DFT results

interstitial C solute at the asymmetric grain boundary in MnP-type NiSi with boundary planes (2 -3 5) and (-1 0 -1) and misorientation angle 104° (site 1 of 147, sorted from most to least stable with an ML potential, 0.79 solute atoms nm⁻²) was studied in GGA-PBEsol (remark: not checked against measurements; may depend on the cell's size), where its E_seg (vs. most stable site in bulk NiSi, negative = bound) equals -1.48 eV.